DFT results

phosphorus on the Sc sublattice at the Σ5 (310)[001] symmetric tilt grain boundary in L1₂-ordered Al3Sc, GB solute coverage = 0.95 atoms nm⁻² by r2SCAN meta-GGA (remark: not checked against measurements) → E_seg at the most stable site vs. the same site type in bulk Al3Sc (negative if bound) -1.59 eV